{"formula": "chalcopyrite MgSiP2", "sg": "I-42d", "xc": "PET-OMat-S (machine-learned potential)", "bulk modulus [GPa]": 70}
{"formula": "Cd2Mn3Te5(11-20)", "sg": "R3m, rhombohedral", "case": "film thickness 4.5 Å", "xc": "PBE", "remark": "not the ground state", "ionization energy [eV]": 4.59}
{"formula": "Na3CuI4", "sg": "P-43m", "xc": "B3LYP", "calculated band gap [eV]": 3.94}
{"formula": "Pd2As", "sg": "P-62m, hexagonal", "xc": "PBEsol", "density of states within about 0.2 eV of the Fermi level [states/eV per atom]": 0.558}
{"formula": "HfZrO4", "sg": "P21/m", "case": "neutral Hf vacancy, 24-atom cell", "xc": "revPBE", "net spin moment of the cell [μB]": 4, "largest spin moment on one atom [μB]": 0.416}
{"formula": "ordered InSe0.5S0.5", "sg": "P6_3mc, hexagonal", "case": "nanosheet, layer number N = 1", "xc": "PBEsol+D3(BJ)", "remark": "doubtful", "electron affinity [eV]": 4.66}
{"formula": "Ru3Ga4", "sg": "C2/m, monoclinic", "case": "substitutional Ag on the Ru site (Ag_Ru) (8-fold site), -0.5% equibiaxial strain parallel to (100), Ag doping level 16.7%", "xc": "r2SCAN", "density of states within about 0.4 eV of the Fermi level [states/eV per atom]": 0.603}
{"formula": "KCl(001)", "case": "film thickness 15.6 Å", "experiment": "KCl (Fm-3m): electron affinity = 0.4 eV", "xc": "PBE", "electron affinity [eV]": 1.18}
{"formula": "Ga2AlP3", "sg": "P3m1", "case": "(11-20) surface, 3.9 Å film", "xc": "PBE", "calculated band gap [eV]": 1.95}
{"formula": "InGaAl2P4(010)", "sg": "Cm, monoclinic", "case": "film thickness 9.9 Å", "xc": "HSE06@PBE", "calculated smallest direct gap [eV]": 2.082}
{"formula": "Ni3Sn2Bi2", "sg": "C2/m, monoclinic", "xc": "r2SCAN", "energy of formation [eV/atom]": -0.01}
{"formula": "Fe2CoNi(110)", "sg": "Pmmm, orthorhombic", "case": "film thickness 8.2 Å", "xc": "RPBE", "net moment [μB/atom]": 1.97}
{"formula": "Co3Ag3Cu3InPd2", "sg": "P3m1, trigonal", "xc": "MACE-MPA-0 (machine-learned potential)", "elastic constant C44 [GPa]": 24.53, "highest zone-centre vibration of the computed cell [cm⁻¹]": 268.6, "energy of mixing from CoAgCuIn and CoAgCuPd in the P3m1 structure [meV/atom]": -54.35, "Poisson's ratio (Hill average)": 0.354, "longitudinal speed of sound in a polycrystal [km/s]": 3.998, "transverse speed of sound in a polycrystal [km/s]": 1.901}
{"formula": "MnZnO2(11-20)", "sg": "P-6m2, hexagonal", "case": "film thickness 5.3 Å", "xc": "PBEsol", "remark": "not the ground state", "surface energy [J/m2]": 0.89}
{"formula": "Si", "sg": "P-1", "case": "neutral Si vacancy (site 1 of 4), 32-atom cell", "experiment": "undoped Si (Fd-3m): band gap = 1.1 eV (bulk)", "xc": "SCC-DFTB (tight binding)", "calculated widest gap near the Fermi level [eV]": 0.651, "calculated gap between filled and empty levels [eV]": 0.182}
{"formula": "MoCrB2(110)", "sg": "I4_1md, tetragonal", "case": "film thickness 4.3 Å", "xc": "PBE", "remark": "doubtful", "work function [eV]": 4.85}